DFT (r2SCAN) predicts that Pd3CuSb8 in R-3 has a quadrupole coupling size (Cu) of 5.25 MHz and a highest NQR line (Cu) of 2.62 MHz. DFT (r2SCAN) gives SmCu2Ge2 in No. 139 a field gradient Vzz (Cu) of -1.00 ×10²¹ V/m², a field gradient's asymmetry (Cu) of 0.00, a quadrupole coupling size (Cu) of 5.30 MHz, a highest NQR line (Cu) of 2.65 MHz, a field gradient Vzz (Ge) of 6.35 ×10²¹ V/m² and a field gradient's asymmetry (Ge) of 0.00.